Calculated properties

crystal  space group  case  functional  result
IrW5Ta6  Immm, no. 71  -  r2SCAN  ρ 18.26 g cm⁻³; energy relative to the most stable decomposition products 18 meV atom⁻¹; cohesive energy 8.13 eV/atom; density of states at the Fermi energy 0.43 per eV per atom
La2Pd3Au4  Fmmm  -  r2SCAN  ρ 12.76 g cm⁻³; energy relative to the most stable decomposition products -4 meV atom⁻¹; cohesive energy 4.54 eV/atom; density of states at the Fermi energy 0.38 per eV per atom
W3TiRb2O12  R-3m, no. 166  -  r2SCAN  ρ 5.95 g cm⁻³; energy relative to the most stable decomposition products 16 meV atom⁻¹; cohesive energy 6.10 eV/atom
Bi2Tl4Cs  Pnnm, no. 58  -  r2SCAN+rVV10  ρ 9.08 g cm⁻³; energy relative to the most stable decomposition products 35 meV atom⁻¹; cohesive energy 2.34 eV/atom; density of states at the Fermi energy 0.41 per eV per atom
Al3BC  P63/mmc, no. 194  -  r2SCAN  ρ 2.86 g cm⁻³; energy relative to the most stable decomposition products 7 meV atom⁻¹; cohesive energy 5.11 eV/atom
Zr8BN7  Fm-3m, no. 225  -  r2SCAN  ρ 7.04 g cm⁻³; cohesive energy 7.12 eV/atom; density of states at the Fermi energy 0.316 per eV per atom
NiNaC2  Amm2, no. 38  -  r2SCAN  ρ 3.47 g cm⁻³; energy relative to the most stable decomposition products 315 meV atom⁻¹; cohesive energy 4.93 eV/atom; density of states at the Fermi energy 0.48 per eV per atom
TiCuSn  P63mc  -  r2SCAN  ρ 7.59 g cm⁻³; energy relative to the most stable decomposition products 8 meV atom⁻¹; cohesive energy 4.18 eV/atom; density of states at the Fermi energy 0.39 per eV per atom
Y2Ir2Al  Immm  -  LDA  ρ 10.18 g cm⁻³; energy relative to the most stable decomposition products -20 meV atom⁻¹; density of states at the Fermi energy 0.52 per eV per atom
In2BaF8  C2/m, no. 12  -  r2SCAN  ρ 6.07 g cm⁻³; energy relative to the most stable decomposition products -5 meV atom⁻¹; cohesive energy 4.48 eV/atom
Co5Y2B4  Fmmm, no. 69  -  r2SCAN  ρ 6.96 g cm⁻³; energy relative to the most stable decomposition products 24 meV atom⁻¹; cohesive energy 5.60 eV/atom; density of states at the Fermi energy 0.29 per eV per atom
BaTm2ZnO5  Pnma  -  HSE06  ρ 8.61 g cm⁻³; energy relative to the most stable decomposition products 21 meV atom⁻¹
TiMoGaC  P-3m1  -  r2SCAN  ρ 7.00 g cm⁻³; energy relative to the most stable decomposition products 68 meV atom⁻¹; cohesive energy 5.71 eV/atom; density of states at the Fermi energy 0.27 per eV per atom
L12 Zn3Nb  Pm-3m, no. 221  -  r2SCAN+rVV10  ρ 8.17 g cm⁻³; cohesive energy 3.16 eV/atom; density of states at the Fermi energy 0.318 per eV per atom
WSc2O6  P42/mnm, no. 136  -  r2SCAN  ρ 5.82 g cm⁻³; energy relative to the most stable decomposition products 9 meV atom⁻¹; cohesive energy 6.87 eV/atom
La3ScO  Pm-3m  -  r2SCAN+rVV10  ρ 5.97 g cm⁻³; energy relative to the most stable decomposition products 55 meV atom⁻¹; cohesive energy 5.20 eV/atom; density of states at the Fermi energy 0.81 per eV per atom
CoCu8Ba15O24  P1, no. 1  -  r2SCAN+U  ρ 6.18 g cm⁻³; energy relative to the most stable decomposition products 44 meV atom⁻¹
IrB (iridium monoboride)  P-6m2, no. 187  -  PBEsol  ρ 15.85 g cm⁻³; energy relative to the most stable decomposition products 21 meV atom⁻¹; density of states at the Fermi energy 0.43 per eV per atom
PbNb15B16  Cmm2, no. 35  -  r2SCAN  ρ 7.93 g cm⁻³; energy relative to the most stable decomposition products 165 meV atom⁻¹; cohesive energy 6.86 eV/atom; density of states at the Fermi energy 0.20 per eV per atom
Al2Na2Si3O10  C2, no. 5  -  r2SCAN  ρ 2.23 g cm⁻³; energy relative to the most stable decomposition products 55 meV atom⁻¹; cohesive energy 5.98 eV/atom
Hf15BiY16O56  R-3m, no. 166  -  r2SCAN  ρ 7.51 g cm⁻³; energy relative to the most stable decomposition products 44 meV atom⁻¹; cohesive energy 7.40 eV/atom
HgRb2Cl2F2  I4/mmm, no. 139  -  optB86b-vdW  ρ 4.58 g cm⁻³; energy relative to the most stable decomposition products -23 meV atom⁻¹
Mo8Ta  I4/mmm, no. 139  -  r2SCAN  ρ 11.03 g cm⁻³; energy relative to the most stable decomposition products 3 meV atom⁻¹; cohesive energy 5.93 eV/atom; density of states at the Fermi energy 0.44 per eV per atom
Ir3Ru2  C2/c, no. 15  -  r2SCAN  ρ 18.57 g cm⁻³; energy relative to the most stable decomposition products 17 meV atom⁻¹; cohesive energy 6.82 eV/atom; density of states at the Fermi energy 0.92 per eV per atom
AcLuO3  Pnma, no. 62  -  r2SCAN  ρ 9.75 g cm⁻³; energy relative to the most stable decomposition products -40 meV atom⁻¹; cohesive energy 7.05 eV/atom
MgBaSbF  P4/nmm, no. 129  -  r2SCAN  ρ 4.81 g cm⁻³; energy relative to the most stable decomposition products -29 meV atom⁻¹; cohesive energy 4.00 eV/atom
GaZn2Ti3  Cmmm, no. 65  no spin  r2SCAN  ρ 6.24 g cm⁻³; cohesive energy 3.64 eV/atom; density of states at the Fermi energy 0.913 per eV per atom
LiNbO3-type zinc metastannate  -  -  r2SCAN+rVV10  ρ 6.91 g cm⁻³; energy relative to the most stable decomposition products 22 meV atom⁻¹; cohesive energy 4.56 eV/atom
Zn4Y3Si4  Immm, no. 71  -  r2SCAN  ρ 5.37 g cm⁻³; energy relative to the most stable decomposition products 101 meV atom⁻¹; cohesive energy 3.87 eV/atom; density of states at the Fermi energy 0.45 per eV per atom
antiperovskite PbCa3O  Pm-3m, no. 221  -  r2SCAN+rVV10  ρ 5.10 g cm⁻³; energy relative to the most stable decomposition products -56 meV atom⁻¹; cohesive energy 4.32 eV/atom
SnGe7  P-43m  -  r2SCAN+rVV10  ρ 5.41 g cm⁻³; energy relative to the most stable decomposition products 34 meV atom⁻¹; cohesive energy 3.95 eV/atom; density of states at the Fermi energy 0.01 per eV per atom
La2Ba2Se5  Pnma, no. 62  -  r2SCAN  ρ 5.10 g cm⁻³; energy relative to the most stable decomposition products 48 meV atom⁻¹; cohesive energy 5.06 eV/atom